Computed values

transition-state theory on rev-vdW-DF2//r²SCAN+rVV10 (no better than guessing on published processes) gives the initial uptake of bis(ethylbenzene)molybdenum after the inhibitor 3-hexyne (100 Pa; a layer with a one-molecule gap in each cell wherever it stays) on pair of bare Mo(110) and, as its reference, amorphous SiO$_{2}$ with 4.1 OH/nm² (precursor at 10 Pa) (remark: this method missed its lab check on sticking probabilities; first steps on ideal surfaces, not a film's selectivity; one patch of a glass that a learned potential made; the limits are for a further step that takes 1 s or no time; the slab has a lower form; this approach missed its lab check on selectivity; uptake on Mo(110) is rough; uptake on SiO2 is rough) a lower bound on the orders of magnitude by which uptake is faster on Mo(110) than on SiO$_{2}$ at 150 °C of 2.2, a lower bound on the orders of magnitude by which uptake is faster on Mo(110) than on SiO$_{2}$ at 250 °C of 1.7, a lower bound on the orders of magnitude by which uptake is faster on Mo(110) than on SiO$_{2}$ at 350 °C of 1.4, a maximum log10 ratio of uptake rates, Mo(110) over SiO$_{2}$, at 150 °C (upper bound) of 4.5, a maximum log10 ratio of uptake rates, Mo(110) over SiO$_{2}$, at 250 °C (upper bound) of 6.2 and a maximum log10 ratio of uptake rates, Mo(110) over SiO$_{2}$, at 350 °C (upper bound) of 7.4.